Calculated properties

According to r²SCAN+rVV10, Pd2Te4Se3 in P3m1 has a mean absorption cross section per unit volume of a small sphere in water at wavelengths from 700 to 1350 nm of 3.0 μm² per μm³ and a mean absorption cross section per unit volume of a small sphere in water at wavelengths from 400 to 700 nm of 11.8 μm² per μm³.
At the r²SCAN+rVV10 level, PdSeTe in P3m1 shows a mean absorption cross section per unit volume of a small sphere in water at wavelengths from 700 to 1350 nm of 3.1 μm² per μm³ and a mean absorption cross section per unit volume of a small sphere in water at wavelengths from 400 to 700 nm of 13.1 μm² per μm³.
At the r2SCAN level, niccolite (nickel monoarsenide) shows a mean absorption cross section per unit volume of a small sphere in water at wavelengths from 700 to 1350 nm of 4.1 μm² per μm³ and a mean absorption cross section per unit volume of a small sphere in water at wavelengths from 400 to 700 nm of 23.5 μm² per μm³.
At the r²SCAN+rVV10 level, CdI2-type nickel ditelluride shows a mean absorption cross section per unit volume of a small sphere in water at wavelengths from 700 to 1350 nm of 3.9 μm² per μm³ and a mean absorption cross section per unit volume of a small sphere in water at wavelengths from 400 to 700 nm of 21.2 μm² per μm³.
At the r2SCAN level, Ga$_5$PdSr$_3$ in P$\bar{6}$2m shows a mean absorption cross section per unit volume of a small sphere in water at wavelengths from 700 to 1350 nm of 5.7 μm² per μm³ and a mean absorption cross section per unit volume of a small sphere in water at wavelengths from 400 to 700 nm of 26.4 μm² per μm³.
At the r²SCAN+rVV10 level, Ge$_3$HgTe$_4$ in Pm$\bar{3}$m shows a mean absorption cross section per unit volume of a small sphere in water at wavelengths from 700 to 1350 nm of 1.6 μm² per μm³ and a mean absorption cross section per unit volume of a small sphere in water at wavelengths from 400 to 700 nm of 7.7 μm² per μm³.
According to r2SCAN, GaPdRh in Pnma has a mean absorption cross section per unit volume of a small sphere in water at wavelengths from 700 to 1350 nm of 3.8 μm² per μm³ and a mean absorption cross section per unit volume of a small sphere in water at wavelengths from 400 to 700 nm of 17.1 μm² per μm³.
At the PBE level, Cu$_2$LiSc in Fm$\bar{3}$m (wavelength: 633, thickness: 10) shows a mean absorption cross section per unit volume of a small sphere in water at wavelengths from 700 to 1350 nm of 5.3 μm² per μm³ and an average interband ε$_2$ from 800 to 2500 nm of 19.2.
At the PBEsol level, ScSiTi in P4/nmm (wavelength: 633, thickness: 10) shows a mean absorption cross section per unit volume of a small sphere in water at wavelengths from 700 to 1350 nm of 5.2 μm² per μm³ and an average interband ε$_2$ from 800 to 2500 nm of 26.2.
According to r2SCAN, GaPd$_2$Sb in Pmn2$_1$ has a mean absorption cross section per unit volume of a small sphere in water at wavelengths from 700 to 1350 nm of 3.5 μm² per μm³ and a mean absorption cross section per unit volume of a small sphere in water at wavelengths from 400 to 700 nm of 16.4 μm² per μm³.